Computed values

| formula | symmetry | method | remark | result | measured |
|---|---|---|---|---|---|
| intermetallic MgMoRuIr | F4̄3m, no. 216 | r²SCAN | - | density 11.67 g/cm³; mean distance to the nearest neighbour 2.673 Å; lattice constant a 6.174 Å; mean distance from the Mo site to its 8 nearest neighbours 2.673 Å | - |
| BaCa2I2Br4 | C2 | r²SCAN | - | density 3.683 g/cm³; mean distance to the nearest neighbour 2.981 Å; lattice constant a 7.649 Å; lattice constant b 12.94 Å; lattice constant c 7.221 Å; β of the conventional cell 93.56 ° | - |
| CsHTe₃ | P2₁, no. 4 | r²SCAN | - | density 4.192 g/cm³; mean distance to the nearest neighbour 2.528 Å; lattice constant a 5.971 Å; lattice constant b 9.628 Å; lattice constant c 7.715 Å; β of the conventional cell 112.7 ° | - |
| PbMnSeTe | P4mm, no. 99 | rVV10 | not the ground state | density 6.584 g/cm³; mean distance to the nearest neighbour 2.782 Å; lattice constant a 4.237 Å; lattice constant c 6.587 Å; mean distance from the Mn site to its 5 nearest neighbours 2.937 Å | - |
| Cu₂SiS₃ | Cmc2₁, no. 36 | GGA-PBEsol | - | density 4.078 g/cm³; mean distance to the nearest neighbour 2.169 Å; lattice constant a 10.82 Å; lattice constant b 6.296 Å; lattice constant c 6.007 Å; mean distance from the Cu site to its 4 nearest neighbours 2.265 Å | density = 3.81 g/cm³ (high-temperature form), a = 3.684, c = 6.004 Å (high-temperature form, 298 K, on the paper's own axes) |
| ordered MgS₀.₂₅Se₀.₅Te₀.₂₅ | P4̄m2, no. 115 | r²SCAN | - | density 3.188 g/cm³; mean distance to the nearest neighbour 2.569 Å; lattice constant a 4.269 Å; lattice constant c 11.85 Å; mean distance from the Mg site to its 4 nearest neighbours 2.602 Å | - |
| B₅N₂P₂As | R3m, no. 160 | r²SCAN | - | density 3.723 g/cm³; mean distance to the nearest neighbour 1.752 Å; lattice constant a 3.032 Å; lattice constant c 36.80 Å; mean distance from the B site to its first shell of neighbours 1.846 Å | - |
| intermetallic WPt₂ | I4/mmm, no. 139 | r²SCAN | - | density 20.44 g/cm³; mean distance to the nearest neighbour 2.739 Å; lattice constant a 3.360 Å; lattice constant c 8.261 Å; mean distance from the W site to its 10 nearest neighbours 2.746 Å | - |
| YCuSn | P4/nmm | r²SCAN | - | density 6.826 g/cm³; mean distance to the nearest neighbour 2.800 Å; lattice constant a 4.419 Å; lattice constant c 6.757 Å; mean distance from the Y site to its 10 nearest neighbours 3.126 Å | - |
| Y₂OS₂ | Ibam, no. 72 | r²SCAN | - | density 4.408 g/cm³; mean distance to the nearest neighbour 2.442 Å; lattice constant a 6.572 Å; lattice constant b 10.59 Å; lattice constant c 5.587 Å; mean distance from Y to its 2 nearest neighbours 2.259 Å | - |
| AgCuAl2Se4 | I-42m | r²SCAN | - | density 4.884 g/cm³; mean distance to the nearest neighbour 2.443 Å; lattice constant a 5.592 Å; lattice constant c 11.77 Å; mean distance from the Se site to its 4 nearest neighbours 2.467 Å | - |
| K2HfWO6 | Fm-3m | r²SCAN | - | density 6.894 g/cm³; mean distance to the nearest neighbour 2.124 Å; lattice constant a 8.026 Å; mean distance from the K site to its 3 nearest neighbours 2.838 Å | - |
| CdSnTe₂ (cadmium tin telluride) | R3̄m, no. 166 | r²SCAN | - | density 6.697 g/cm³; mean distance to the nearest neighbour 3.088 Å; lattice constant a 4.420 Å; lattice constant c 21.38 Å; mean distance from the Cd site to its 6 nearest neighbours 3.063 Å | - |
| In2TeS4 | C2/m | HSE06+D3 | - | density 4.206 g/cm³; mean distance to the nearest neighbour 2.469 Å; lattice constant a 12.57 Å; lattice constant b 3.885 Å; lattice constant c 9.547 Å; β of the conventional cell 124.7 ° | - |
| GeClF | Pnma, no. 62 | r2SCAN+rVV10 | - | density 3.675 g/cm³; mean distance to the nearest neighbour 2.163 Å; lattice constant a 5.953 Å; lattice constant b 3.526 Å; lattice constant c 10.94 Å; mean distance from the F site to its 2 nearest neighbours 2.073 Å | - |
| BaRuRhP₂ (barium ruthenium rhodium phosphide) | I4̄m2, no. 119 | r²SCAN | - | density 6.716 g/cm³; mean distance to the nearest neighbour 2.544 Å; lattice constant a 3.978 Å; lattice constant c 12.60 Å; mean distance from the Ru site to its 4 nearest neighbours 2.325 Å | - |